Formula; System; Theory; Remark; Result
amorphous indium gallium zinc oxide with an atomic ratio of In:Ga:Zn = 1:1:2; "O atom (bonded to 2 Ga and 1 Zn; 3.19 Å from the defect) at an O vacancy (charge 0; the missing O was bonded to 1 In, 1 Ga and 2 Zn; nearest metals Zn at 1.6 Å, Zn at 1.7 Å, In at 2.1 Å, Ga at 2.9 Å and Ga at 3.7 Å)"; LAK on r2SCAN geometries; "such values missed their lab check; a learned potential made the glass; includes a lasting rearrangement of the glass"; ¹⁷O quadrupole coupling constant (C_Q) 5.47 MHz
amorphous ternary oxide containing indium and zinc in a mole ratio of 1 to 3; "O atom (bonded to 2 In and 2 Zn; 3.87 Å from the defect) at an O vacancy holding two H (charge 0; as two H on metals; the missing O was bonded to 1 In and 3 Zn; nearest metals Zn at 1.9 Å, Zn at 2.1 Å, Zn at 2.2 Å, In at 2.3 Å and Zn at 3.0 Å)"; LAK on r2SCAN geometries; "such values missed their lab check; a learned potential made the glass"; ¹⁷O quadrupole coupling constant (C_Q) 3.26 MHz
amorphous indium gallium zinc oxide with an atomic ratio of In:Ga:Zn = 10:1:1; "O atom (bonded to 4 In; 2.94 Å from the defect) at an O vacancy (charge 0; the missing O was bonded to 4 In; nearest metals In at 1.9 Å, In at 2.1 Å, In at 2.3 Å, In at 2.3 Å and In at 3.4 Å)"; r²SCAN; "such values missed their lab check; a learned potential made the glass"; "¹⁷O quadrupole coupling constant (C_Q) 2.57 MHz; EFG tensor asymmetry 0.53"
amorphous indium gallium zinc oxide with an atomic ratio of In:Ga:Zn = 5:1:3; O atom (bonded to 1 In, 1 Ga and 1 Zn at 1.83 to 1.99 Å), quenched sample no. 3, free of defects; r²SCAN; "such values missed their lab check; a learned potential made the glass"; "¹⁷O quadrupole coupling constant (C_Q) 5.02 MHz; EFG tensor asymmetry 0.26"
amorphous In-Ga-Zn oxide (In:Ga:Zn = 3:1:1); "O atom (bonded to 1 In and 3 Zn; to 1 In and 2 Zn without the defect; 2.68 Å from the defect) at interstitial H (charge +1; as a hydroxyl; nearest metals Zn at 2.5 Å, In at 2.7 Å, Zn at 2.7 Å, In at 2.8 Å and Zn at 2.8 Å)"; LAK on r2SCAN geometries; "such values missed their lab check; a learned potential made the glass"; ¹⁷O quadrupole coupling constant (C_Q) 4.58 MHz
amorphous InGaZnO4 of low density (5.53 g/cm³); "O atom (bonded to 2 In and 2 Zn; 3.44 Å from the defect) at an O vacancy (charge +2; the missing O was bonded to 3 In and 1 Zn; nearest metals In at 2.2 Å, In at 2.4 Å, In at 2.8 Å, In at 3.3 Å and Zn at 3.5 Å)"; HSE06 on r2SCAN geometries; "such values missed their lab check; a learned potential made the glass; includes a lasting rearrangement of the glass; the sign means little, as η is near 1"; ¹⁷O quadrupole coupling constant (C_Q) -1.16 MHz
amorphous ternary oxide containing indium and gallium in a mole ratio of 3 to 1; "O atom (bonded to 3 In; 3.85 Å from the defect) at an O vacancy (charge +2; the missing O was bonded to 4 In and 1 Ga; nearest metals Ga at 2.2 Å, In at 2.2 Å, In at 2.4 Å, In at 2.5 Å and In at 2.6 Å)"; HSE06 on r2SCAN geometries; "such values missed their lab check; a learned potential made the glass; includes a lasting rearrangement of the glass"; ¹⁷O quadrupole coupling constant (C_Q) -3.31 MHz
amorphous In-Zn oxide (In:Zn = 1:2); "O atom (bonded to 3 In and 2 Zn; 3.59 Å from the defect) at interstitial H (charge -1; as H on metal; nearest metals Zn at 1.6 Å, In at 2.3 Å, In at 2.5 Å, Zn at 2.8 Å and In at 3.1 Å)"; HSE06 on r2SCAN geometries; "such values missed their lab check; a learned potential made the glass; the structure isn't a minimum in HSE06; usually not the lowest form at this charge; includes a lasting rearrangement of the glass"; ¹⁷O quadrupole coupling constant (C_Q) -1.86 MHz
amorphous Ga2O3; "O atom (bonded to 3 Ga; 3.37 Å from the defect) at an O vacancy holding two H (charge 0; as two H on metals; the missing O was bonded to 4 Ga; nearest metals Ga at 1.8 Å, Ga at 2.1 Å, Ga at 2.2 Å, Ga at 2.3 Å and Ga at 3.2 Å)"; r²SCAN; "such values missed their lab check; a learned potential made the glass"; "¹⁷O quadrupole coupling constant (C_Q) 5.60 MHz; EFG tensor asymmetry 0.38"
amorphous indium gallium zinc oxide with an atomic ratio of In:Ga:Zn = 2:1:1; "O atom (bonded to 2 In and 1 Ga; 3.93 Å from the defect) at interstitial H (charge -1; as a hydroxyl; nearest metals In at 2.8 Å, In at 2.8 Å, In at 2.9 Å, In at 3.0 Å and In at 3.1 Å)"; r²SCAN; "such values missed their lab check; a learned potential made the glass; it may ionize in a larger cell; metals trap two of the electrons, and in HSE06 such forms are almost never as stable as charge +1; includes a lasting rearrangement of the glass"; "¹⁷O quadrupole coupling constant (C_Q) 6.14 MHz; EFG tensor asymmetry 0.75"
amorphous In-Ga-Zn oxide (In:Ga:Zn = 5:1:6); "O atom (bonded to 2 In and 2 Zn; 3.66 Å from the defect) at an O vacancy (charge 0; the missing O was bonded to 2 In and 2 Zn; nearest metals Zn at 2.1 Å, In at 2.3 Å, Zn at 2.3 Å, In at 2.5 Å and Zn at 2.9 Å)"; r²SCAN; "such values missed their lab check; a learned potential made the glass; it may ionize in a larger cell"; "¹⁷O quadrupole coupling constant (C_Q) 1.85 MHz; EFG tensor asymmetry 0.77"
amorphous indium gallium zinc oxide with an atomic ratio of In:Ga:Zn = 1:4:1; O atom (bonded to 2 In and 2 Ga at 1.89 to 2.25 Å), quenched sample no. 2, free of defects; r2SCAN with semicore states; "such values missed their lab check; a learned potential made the glass"; ¹⁷O quadrupole coupling constant (C_Q) 1.69 MHz
amorphous indium gallium zinc oxide with an atomic ratio of In:Ga:Zn = 2:3:1; "O atom (bonded to 1 In and 2 Ga; 3.84 Å from the defect) at interstitial H (charge -1; as a hydroxyl; nearest metals Zn at 2.4 Å, In at 2.5 Å, In at 2.5 Å, In at 2.6 Å and In at 2.9 Å)"; LAK on r2SCAN geometries; "such values missed their lab check; a learned potential made the glass; metals trap two of the electrons, and in HSE06 such forms are almost never as stable as charge +1; includes a lasting rearrangement of the glass; the sign means little, as η is near 1"; ¹⁷O quadrupole coupling constant (C_Q) 5.17 MHz
amorphous ternary oxide containing indium and zinc in a mole ratio of 1 to 1; O atom (bonded to 3 In and 1 Zn at 2.03 to 2.27 Å), quenched sample no. 1, free of defects; r2SCAN with semicore states; "such values missed their lab check; a learned potential made the glass"; ¹⁷O quadrupole coupling constant (C_Q) -2.11 MHz
amorphous indium gallium zinc oxide with an atomic ratio of In:Ga:Zn = 4:1:1; "O atom (bonded to 3 In and 1 Ga; 3.18 Å from the defect) at an O vacancy holding two H (charge 0; as two H on metals; the missing O was bonded to 3 In and 1 Zn; nearest metals In at 2.1 Å, In at 2.1 Å, In at 2.1 Å, In at 3.3 Å and In at 3.8 Å)"; r²SCAN; "such values missed their lab check; a learned potential made the glass; includes a lasting rearrangement of the glass"; "¹⁷O quadrupole coupling constant (C_Q) -1.82 MHz; EFG tensor asymmetry 0.42"
amorphous ternary oxide containing indium and gallium in a mole ratio of 1 to 5; O atom (bonded to 1 In and 2 Ga at 1.92 to 2.08 Å), quenched sample no. 2, free of defects; r2SCAN with semicore states; "such values missed their lab check; a learned potential made the glass"; ¹⁷O quadrupole coupling constant (C_Q) 6.03 MHz
amorphous indium gallium zinc oxide with an atomic ratio of In:Ga:Zn = 2:1:2; "O atom (bonded to 1 In, 1 Ga and 2 Zn; to 1 Ga and 2 Zn without the defect; 2.80 Å from the defect) at interstitial H (charge -1; as a hydroxyl; nearest metals Zn at 2.4 Å, In at 2.5 Å, Zn at 2.7 Å, Zn at 2.7 Å and In at 2.9 Å)"; r²SCAN; "such values missed their lab check; a learned potential made the glass; metals trap two of the electrons, and in HSE06 such forms are almost never as stable as charge +1; includes a lasting rearrangement of the glass; the sign means little, as η is near 1"; "¹⁷O quadrupole coupling constant (C_Q) -2.81 MHz; EFG tensor asymmetry 0.93"
amorphous ternary oxide containing gallium and zinc in a mole ratio of 1 to 2; "O atom (bonded to 4 Zn; 3.96 Å from the defect) at interstitial H (charge -1; as a hydroxyl; nearest metals Zn at 2.5 Å, Zn at 2.7 Å, Zn at 2.8 Å, Ga at 2.9 Å and Ga at 3.0 Å)"; HSE06 on r2SCAN geometries; "such values missed their lab check; a learned potential made the glass; it may ionize in a larger cell; metals trap two of the electrons, and in HSE06 such forms are almost never as stable as charge +1"; ¹⁷O quadrupole coupling constant (C_Q) 2.99 MHz
amorphous In-Ga-Zn oxide (In:Ga:Zn = 2:1:3); "O atom (neighbours Zn at 2.10 Å (which has 5 O), In at 2.20 Å (5 O), In at 2.27 Å (5 O), In at 2.33 Å (6 O); 2.66 Å from the defect) at an O vacancy (charge +2; the missing O was bonded to 2 In and 2 Zn; nearest metals Zn at 2.5 Å, Zn at 2.5 Å, In at 2.5 Å, In at 3.0 Å and Zn at 3.1 Å)"; r²SCAN; "such values missed their lab check; a learned potential made the glass; the sign means little, as η is near 1"; "¹⁷O quadrupole coupling constant (C_Q) 1.85 MHz; EFG tensor asymmetry 0.87"
amorphous indium gallium zinc oxide with an atomic ratio of In:Ga:Zn = 3:2:1; O atom (bonded to 1 In, 1 Ga and 1 Zn at 1.81 to 2.05 Å), quenched sample no. 1, free of defects; r2SCAN with semicore states; "such values missed their lab check; a learned potential made the glass"; ¹⁷O quadrupole coupling constant (C_Q) 3.59 MHz
amorphous indium gallium zinc oxide with an atomic ratio of In:Ga:Zn = 1:2:1; "O atom (bonded to 2 In, 1 Ga and 1 Zn; to 1 In, 1 Ga and 1 Zn without the defect; 2.42 Å from the defect) at an O vacancy holding two H (charge +2; as one H on metal and a hydroxyl; the missing O was bonded to 1 In, 2 Ga and 1 Zn; nearest metals Zn at 1.8 Å, In at 2.0 Å, Ga at 2.4 Å, Ga at 2.8 Å and Ga at 3.2 Å)"; r²SCAN; "such values missed their lab check; a learned potential made the glass; includes a lasting rearrangement of the glass"; "¹⁷O quadrupole coupling constant (C_Q) -2.69 MHz; EFG tensor asymmetry 0.56"
amorphous In-Ga-Zn oxide (In:Ga:Zn = 2:2:1); "O atom (bonded to 2 In and 2 Ga; 3.97 Å from the defect) at interstitial H (charge +1; as a hydroxyl; nearest metals Ga at 2.4 Å, In at 2.5 Å, Zn at 2.8 Å, Ga at 2.9 Å and In at 3.4 Å)"; r²SCAN; "such values missed their lab check; a learned potential made the glass"; "¹⁷O quadrupole coupling constant (C_Q) -1.37 MHz; EFG tensor asymmetry 0.06"
amorphous ternary oxide containing gallium and zinc in a mole ratio of 5 to 1; O atom (bonded to 1 Ga and 2 Zn at 1.88 to 1.93 Å), quenched sample no. 1, free of defects; r²SCAN; "such values missed their lab check; a learned potential made the glass"; "¹⁷O quadrupole coupling constant (C_Q) 5.38 MHz; EFG tensor asymmetry 0.50"
amorphous indium gallium zinc oxide with an atomic ratio of In:Ga:Zn = 3:1:2; "O atom (bonded to 1 In, 1 Ga and 2 Zn; 2.62 Å from the defect) at interstitial H (charge -1; as H on metal; nearest metals Zn at 1.7 Å, Ga at 1.8 Å, In at 2.6 Å, Ga at 3.2 Å and Zn at 3.2 Å)"; LAK on r2SCAN geometries; "such values missed their lab check; a learned potential made the glass; usually not the lowest form at this charge"; ¹⁷O quadrupole coupling constant (C_Q) 2.58 MHz
amorphous indium gallium zinc oxide with an atomic ratio of In:Ga:Zn = 1:3:2; "O atom (bonded to 2 In and 1 Ga; 3.00 Å from the defect) at interstitial H (charge -1; as H on metal; nearest metals Zn at 1.8 Å, In at 1.8 Å, Ga at 2.6 Å, Zn at 2.9 Å and Zn at 3.0 Å)"; LAK on r2SCAN geometries; "such values missed their lab check; a learned potential made the glass; usually not the lowest form at this charge"; ¹⁷O quadrupole coupling constant (C_Q) 4.49 MHz
amorphous ternary oxide containing indium and gallium in a mole ratio of 1 to 1; "O atom (bonded to 1 In and 2 Ga; 3.02 Å from the defect) at interstitial H (charge -1; as H on metal; nearest metals In at 1.7 Å, In at 2.0 Å, Ga at 3.2 Å, Ga at 3.5 Å and In at 3.5 Å)"; LAK on r2SCAN geometries; "such values missed their lab check; a learned potential made the glass; usually not the lowest form at this charge; includes a lasting rearrangement of the glass"; ¹⁷O quadrupole coupling constant (C_Q) 5.85 MHz